Simulation summary

gas-phase ion-pair formation e⁻ + RuEt → Ru⁻ + C2H5⁺ + e⁻ by r²SCAN-D4//ωB97X-D3(BJ) (remark: not checked against measurements; a species has a lower, rearranged form; an atom's spin-orbit lowering may be too small) → E_th (thermochemical, 0 K) 9.54 eV
gas-phase dissociative ionization e⁻ + ZnCl2(NCMe) → ZnCl2⁺ + MeCN + 2 e⁻, NCMe: acetonitrile by B2GP-PLYP-D3(BJ)//ωB97X-D3(BJ) (remark: not checked against measurements) → E_th (thermochemical, 0 K) 12.35 eV
amorphous Si3N4 with surface densities of 4.3 NH2 and 4.3 NH per nm², RuO4 adsorbed on a full inhibitor layer of 2,2,6,6-tetramethyl-3,5-heptanedione (enol) (bound by Hthd + NH2* → C11H19O2* + NH3; 1.7 per nm²), less one molecule per cell,, 1.16 nm² cell, gas at 10 Pa by transition-state theory on HSE06-D3(BJ)//r²SCAN+rVV10 (remark: not checked against measurements; one patch of a glass that a learned potential made; the reference layer relaxed to a lower form; the slab has a lower form; with estimated vibrations) → log10 of the fractional coverage of physisorbed or chemisorbed intact molecules in equilibrium with the gas at 250 °C, not counting reactions -5.3
MgO [Fm-3m], vacancy of Mg next to a vacancy of O, in its lowest form at each charge by r2SCAN meta-GGA (remark: not checked against measurements) → algebraically smallest eigenvalue of P_ij, the elastic dipole tensor, in the -2 charge state with E_F at the valence-band edge (positive if the crystal expands) 5.2 eV, second-largest principal value of the elastic dipole tensor P_ij at q = -2 with the Fermi level at the valence band edge (positive sign for expansion) 6.9 eV, highest elastic dipole principal value for the defect with charge -2, Fermi level at the top of the valence band (expansion positive) 6.9 eV
glassy InGaZnO4, O atom (bonded to 3 In and 1 Ga; 2.81 Å from the defect) at an O vacancy holding two H (charge 0; as two H on metals; the missing O was bonded to 2 In and 1 Zn; nearest metals In at 2.0 Å, In at 2.4 Å, Zn at 3.2 Å, Ga at 3.3 Å and Ga at 3.6 Å) by r2SCAN meta-GGA (remark: such values missed their lab check; a learned potential made the glass; the sign means little, as η is near 1) → nuclear quadrupole coupling constant C_Q of ¹⁷O 2.40 MHz, asymmetry η_Q of the quadrupole coupling tensor 1
(118)[1-10] symmetric tilt grain boundary in C11b WSi2 by PBEsol+SOC + Landauer transport (remark: the same calculation in r2SCAN missed its lab check on pure metals' clean boundaries; sensitive to the cell, as the crystal has few channels; may not be converged) → RA 9.88 fΩ m², average electron reflection coefficient 61.5 %, area-normalized Landauer conductance 0.06230 ×10¹⁵ S/m²
Ge, Zn(Ge) by r²SCAN with HSE06 band edges (remark: an unsure finite-size correction; spin-orbit coupling matters here, and is left out; this method missed its lab check) → trap level E_t − E_v (−/2−) 0.26 eV, trap depth E_c − E_t (−/2−) 0.50 eV; vs measured: Ge (Fd-3m): defect level above the valence band 0.09 eV (for Zn, acceptor, second level), defect level above the valence band 0.095 eV (for Zn, double acceptor, second level)
amorphous In-Ga-Zn oxide (In:Ga:Zn = 2:1:1), O atom (neighbours In at 2.06 Å (which has 5 O), In at 2.10 Å (5 O), In at 2.13 Å (6 O); 2.87 Å from the defect) at an O vacancy holding one H (charge -1; as H on metal; the missing O was bonded to 3 In and 1 Ga; nearest metals In at 1.8 Å, In at 2.4 Å, Ga at 2.6 Å, In at 3.5 Å and In at 3.6 Å) by HSE06 on r²SCAN geometries (remark: such values missed their lab check; a learned potential made the glass; it may ionize in a larger cell; metals trap two of the electrons, and in HSE06 such forms are almost never as stable as charge +1; includes a lasting rearrangement of the glass) → nuclear quadrupole coupling constant C_Q of ¹⁷O 5.01 MHz, asymmetry η_Q of the quadrupole coupling tensor 0.50
α-cristobalite SiO2(101) with 4.9 single silanols per nm², reaction O-WF5* + AlHMe2 → O-WHF4* + AlMe2F (ligand swap with a co-reactant; following O-H* + WF6 → O-WF5* + HF; the grafted W is bonded to one O of the surface), 1.63 nm² cell by r²SCAN+rVV10 → q_B(reacting W, TS) 3.41 e, q_B(reacting F, TS) -0.63 e, q_B(reacting Al, TS) 2.39 e, q_B(reacting H, TS) -0.69 e
one Ta atom on unsupported monolayer h-BN with a hole formed by removing one N and its three neighbours, its 6 rim atoms each bonded to one H by rev-vdW-DF2 on r²SCAN+rVV10 geometries (remark: the same calculation in r2SCAN+rVV10 missed its lab check; a lower state that displaces an atom of the sheet isn't counted) → E_bind at the most favourable binding site, free-atom reference, positive when bound 1.04 eV, ΔE at the most stable site, relative to an adatom on the defect-free sheet -0.38 eV
gas-phase reaction SbCl3(NMe3) → SbCl3 + NMe3 by ωB97M-V//PBE0-D3(BJ) (remark: not checked against measurements) → bond dissociation energy at 298 K (as an enthalpy) 59.3 kJ/mol, Gibbs free energy of reaction at 298 K and 1 bar 13 kJ/mol, Gibbs free energy of reaction at 500 K and 1 bar -21 kJ/mol, Gibbs free energy of reaction at 700 K and 1 bar -54 kJ/mol
ClF3 on Si0.5Ge0.5(100) with Si–OH and Ge–H on every dimer, arranged on alternate sides of the row, coverage 0.82 per nm², intact by ωB97M-V//r²SCAN+rVV10 (remark: not checked against measurements; one random arrangement of the alloy; at best metastable, as a reacted form is lower in r2SCAN+rVV10) → energy of adsorption, negative when adsorption is favorable -0.02 eV